Computed values

## YWN3 (P2_1/m), at 300 K
DFT-r2SCAN results
lattice thermal conductivity within one 100 nm grain (a): 3.6 W/(m K)
lattice thermal conductivity within one 100 nm grain (b): 9.4 W/(m K)
lattice thermal conductivity within one 100 nm grain (c): 4.2 W/(m K)

## Pd5Se8 (F-43m)
DFT-r2SCAN results
remark: without LO-TO splitting
highest zone-center phonon: 239 cm⁻¹